[r²SCAN] PbGe11Si2 (R3m, #160): crystallographic density Dx = 5.345 g/cc, average nearest-neighbor distance ⟨dNN⟩ = 2.457 Å, unit-cell edge length a = 4.045 Å, cell length c = 69.88 Å, Pb-site bond length averaged over the 4 nearest neighbours = 2.644 Å